Calculated properties

r²SCAN predicts that C40 niobium disilicide has a density of electronic states g(E) within roughly 0.2 eV on either side of the Fermi level of 0.363 states/eV per atom.

PBEsol gives the (110) surface of NbSb2 [C2/m] (13.4 Å film) a density of electronic states g(E) within roughly 0.2 eV on either side of the Fermi level of 0.424 states/eV per atom.

PBE gives FeTaN2 [P-6m2] a density of electronic states g(E) within roughly 0.2 eV on either side of the Fermi level of 0.327 states/eV per atom, a spin polarisation of the electronic states near the Fermi level of 48.51 % and a maximum spin magnetic moment on a single atom of 3.010 μ_B.

PBE predicts that the (10-10) surface of C14 HfAl2 [P63/mmc] (9.1 Å film) has a density of electronic states g(E) within roughly 0.2 eV on either side of the Fermi level of 0.496 states/eV per atom.

PBE+D3(BJ) gives monoclinic TaSnSe₄ [P2/m, No. 10] a density of electronic states g(E) within roughly 0.2 eV on either side of the Fermi level of 0.421 states/eV per atom.

PBE predicts that a (110)-oriented L10 NiPd surface (film thickness 3.8 Å) has a density of electronic states g(E) within roughly 0.2 eV on either side of the Fermi level of 1.562 states/eV per atom, a spin polarisation of the electronic states near the Fermi level of -74.76 % and a maximum spin magnetic moment on a single atom of 0.894 μ_B.

PBEsol gives a (100)-oriented orthorhombic ZrTiSi₂ surface [Pmn2₁, No. 31] (film thickness 5.6 Å) a density of electronic states g(E) within roughly 0.2 eV on either side of the Fermi level of 0.524 states/eV per atom.

PBE gives a (100)-oriented tetragonal TaZrN surface [P4/nmm, No. 129] (film thickness 4.6 Å) a density of electronic states g(E) within roughly 0.2 eV on either side of the Fermi level of 0.870 states/eV per atom.

LDA predicts that rock salt tantalum(IV) carbide [Fm3̄m, No. 225] has a density of electronic states g(E) within roughly 0.2 eV on either side of the Fermi level of 0.311 states/eV per atom and a mean Fermi velocity ⟨vF⟩ of 9.654 10⁵ m/s.

PBE gives the (100) surface of NbMoAs4 [C2/m] (8.4 Å film) a density of electronic states g(E) within roughly 0.2 eV on either side of the Fermi level of 0.698 states/eV per atom.

WC predicts that a (101)-cut slab of dicobalt boride (~8 Å thick, outermost B replaced by C) has a density of electronic states g(E) within roughly 0.2 eV on either side of the Fermi level of 1.168 states/eV per atom, a spin polarisation of the electronic states near the Fermi level of -52.45 % and a maximum spin magnetic moment on a single atom of 1.146 μ_B.

r²SCAN predicts that the (001) surface of W2Ag [Fmmm] (6.9 Å film) has a density of electronic states g(E) within roughly 0.2 eV on either side of the Fermi level of 0.924 states/eV per atom.

PBE gives a (112̄0)-oriented rhombohedral PdZn surface [R3̄m, No. 166] (film thickness 8.5 Å) a density of electronic states g(E) within roughly 0.2 eV on either side of the Fermi level of 0.346 states/eV per atom.

PBEsol predicts that a (11-20) film of TiCu (about 8 Å thick, with Al for the outermost Ti) has a density of electronic states g(E) within roughly 0.2 eV on either side of the Fermi level of 0.942 states/eV per atom.

PBEsol gives orthorhombic TaNi₃ [Pmmn, No. 59] a density of electronic states g(E) within roughly 0.2 eV on either side of the Fermi level of 0.616 states/eV per atom.

PBE predicts that the (11-20) surface of MnCoPb [P63/mmc] (4.5 Å film) has a density of electronic states g(E) within roughly 0.2 eV on either side of the Fermi level of 0.955 states/eV per atom, a spin polarisation of the electronic states near the Fermi level of -29.12 % and a maximum spin magnetic moment on a single atom of 3.333 μ_B.

r²SCAN predicts that a (110)-cut slab of ScNbGa₂ (with a thickness of about 8 Å) has a density of electronic states g(E) within roughly 0.2 eV on either side of the Fermi level of 0.612 states/eV per atom.

LDA gives a (110)-oriented half-Heusler MnNiAs surface (film thickness 6.0 Å) a density of electronic states g(E) within roughly 0.2 eV on either side of the Fermi level of 0.498 states/eV per atom, a spin polarisation of the electronic states near the Fermi level of 29.09 % and a maximum spin magnetic moment on a single atom of 3.978 μ_B.

PBEsol predicts that tetragonal sodium iron arsenide [P4/nmm, No. 129] has a density of electronic states g(E) within roughly 0.2 eV on either side of the Fermi level of 0.501 states/eV per atom.

r²SCAN predicts that the (001) surface of TiW [P21/m] (20.5 Å film) has a density of electronic states g(E) within roughly 0.2 eV on either side of the Fermi level of 1.199 states/eV per atom.

RPBE predicts that a (110)-oriented tetragonal KNaAu₂ surface [P4/mmm, No. 123] (film thickness 8.0 Å) has a density of electronic states g(E) within roughly 0.2 eV on either side of the Fermi level of 0.135 states/eV per atom.

PBEsol predicts that a (0001)-cut slab of TaMo₄ (≈14-Å-thick layer, film plane {111} in the underlying cubic frame) has a density of electronic states g(E) within roughly 0.2 eV on either side of the Fermi level of 0.726 states/eV per atom.

vdW-DF-cx predicts that rhombohedral TiNiSi₄ [R3̄m, No. 166] has a density of electronic states g(E) within roughly 0.2 eV on either side of the Fermi level of 0.343 states/eV per atom.

PBEsol gives a (110)-oriented orthorhombic HfTiGe₂Si₂ surface [F222, No. 22] (film thickness 4.3 Å) a density of electronic states g(E) within roughly 0.2 eV on either side of the Fermi level of 0.500 states/eV per atom.

PBEsol gives face-centered cubic elemental rhodium a density of electronic states g(E) within roughly 0.2 eV on either side of the Fermi level of 1.312 states/eV per atom and a mean Fermi velocity ⟨vF⟩ of 6.108 10⁵ m/s.

optB88-vdW predicts that a (111)-oriented cubic HfRh₃ surface [Pm3̄m, No. 221] (film thickness 9.1 Å) has a density of electronic states g(E) within roughly 0.2 eV on either side of the Fermi level of 1.042 states/eV per atom.

PBEsol predicts that CuPt-ordered InGaSb₂ [R3m, No. 160] (remark: doubtful) has a density of electronic states g(E) within roughly 0.2 eV on either side of the Fermi level of 0.039 states/eV per atom.

PBEsol gives a (100)-oriented orthorhombic RuAsN surface [Pmn2₁, No. 31] (film thickness 7.1 Å) a density of electronic states g(E) within roughly 0.2 eV on either side of the Fermi level of 0.550 states/eV per atom.

PBEsol gives the (110) surface of IrCuAl2 [Cmme] (10.8 Å film) a density of electronic states g(E) within roughly 0.2 eV on either side of the Fermi level of 0.316 states/eV per atom.

LDA gives a 2D form of monoclinic Y₂C₂IBr [Cm, No. 8] (1 ML) a density of electronic states g(E) within roughly 0.2 eV on either side of the Fermi level of 0.278 states/eV per atom.

PBE predicts that tetragonal CuSnO₂ [I4mm, No. 107] has a density of electronic states g(E) within roughly 0.2 eV on either side of the Fermi level of 0.546 states/eV per atom, a mean Fermi velocity ⟨vF⟩ of 3.123 10⁵ m/s and a maximum spin magnetic moment on a single atom of 0.000 μ_B.

optB86b-vdW gives a (110)-cut slab of PdZnAl (~8 Å thick, outermost Zn replaced by Hg) a density of electronic states g(E) within roughly 0.2 eV on either side of the Fermi level of 0.458 states/eV per atom.